DFT results

| Crystal | Case | Functional | Remark | d_min(O–Zr) [Å] | Maximum O–Zr bond length [Å] | Length of the O-Hf bond to the adsorbed species [Å] |
|---|---|---|---|---|---|---|
| hydroxylated m-ZrO2(-111) slab with 4.5 bridge-bonded OH per nm² of surface | surface O atom (bonded to 3 Zr, and to Hf of the adsorbate; 0.6 Å below the adsorbate-free surface's top heavy atom) beside reacted Hf(NEtMe)4 (turned into C12H33HfN4 (with H from the slab, on O and Zr)), adsorbate coverage of 0.75 per nm² | r²SCAN+rVV10 | other products may be lower | 2.14 | 2.71 | 2.23 |